Calculated properties

bare Mo(110), surface Mo atom (bonded to H and 10 Mo, and to C of the adsorbate; level with the adsorbate-free surface's top heavy atom) beside intact adsorbed CH2, coverage 0.89 per nm² / r2SCAN ΔSCF on r2SCAN+rVV10 geometries / binding energy of the Mo 3d5/2 photoemission line (zero at the Fermi level, calibrated using one measured line): 227.88 eV / Mo 3d5/2 BE shift from the substrate signal: -0.01 eV / initial-state term of ΔEB(Mo 3d5/2) relative to the substrate line: 0.10 eV / Mo 3d5/2 core-level shift from the substrate line (final-state part only): -0.11 eV
MgZnO2 (space group Pmc21), Mn on Zn's site, an ordered alloy / r2SCAN with HSE06 band edges (remark: less sure for a partly filled d or f shell; the host's gap may be too narrow; this method missed its lab check) / (+2/+1) CTL above the VBM: 0.89 eV / (+2/+1) CTL below the CBM: 2.98 eV / (+1/0) CTL above the VBM: 1.85 eV / (+1/0) CTL below the CBM: 2.02 eV